DFT results

When the first transition state in the aqueous cleavage of the Si-Si bond of SiH(OSiH3)(SiH3)-SiH3 (a cluster model of silicon's native oxide) by OH⁻ (3 further explicit waters, etchant at 1 mol/L, associative path; at this point: Si-O forms and H transfer) is calculated with B3LYP-D4/C-PCM, the d(Si–Si) for the bond to the leaving group is 2.344 Å, the imag. freq. (abs. value) is 359 cm-1, the incipient Si–O bond length is 2.554 Å and the angle between the incoming and leaving groups at the reaction center is 76 deg.
When the transition state in the aqueous oxidation of the Si-Si bond of SiH(SiH3)(OH)-SiH3 (a cluster model of silicon) by H2O2 (3 further explicit waters, etchant at 1 mol/L, one-step oxidation; at this point: 2 Si-O bonds form, Si-Si breaks, O-O breaks and 2 H transfers) is calculated with B3LYP-D4/C-PCM, the d(Si–Si) for the bond to the leaving group is 2.477 Å, the imag. freq. (abs. value) is 406 cm-1, the incipient Si–O bond length is 1.783 Å and the angle between the incoming and leaving groups at the reaction center is 72 deg.
We ran B3LYP-D4/C-PCM on the fifth transition state in the aqueous cleavage of the Si-Si bond of Si(NH2)3-SiH3 (a cluster model of silicon-rich nitride) by HF (3 further explicit waters, etchant at 1 mol/L, associative path; at this point: Si-Si breaks) and found that its d(Si–Si) for the bond to the leaving group is 3.123 Å and its imag. freq. (abs. value) is 179 cm-1.
When the second transition state in the aqueous cleavage of the Si-Si bond of Si(SiH3)3-SiH3 (a cluster model of silicon) by OH⁻ (3 further explicit waters, etchant at 1 mol/L, direct path with no adduct; at this point: H transfer) is calculated with B3LYP-D4/C-PCM, the d(Si–Si) for the bond to the leaving group is 3.992 Å and the imag. freq. (abs. value) is 818 cm-1.